Within rev-vdW-DF2, the band of the bend of SiH bonded to three Si (2 modes per cell) at the reacting site after the step SiH3* → SiH* + H2(g) (at two bonded surface atoms (Ge-SiH3 and Ge-H)) on Si(110) with adsorbed H covering the rest of the surface (1.3 nm² supercell) (remark: the product may have lower forms) is found to have an intensity-weighted centroid of the harmonic frequencies of 608 cm-1.

Within rev-vdW-DF2, the band of the rock of CH3 bonded to Si (mixed with the antisymmetric Si-C stretch of CH3 bonded to Si; the 2nd highest in wavenumber of 3 such; 2 modes per cell) at the reacting site after the step O-H* + SiMe3(NMe2) → O-SiMe3* + HNMe2 on HfO₂(1̄11) (monoclinic, hydroxylated, terminal OH 2.3/nm², bridging OH 2.3/nm²) (1.3 nm² supercell) (remark: such values missed their lab check in r2SCAN+rVV10; the product may have lower forms) is found to have an intensity-weighted centroid of the harmonic frequencies of 733 cm-1.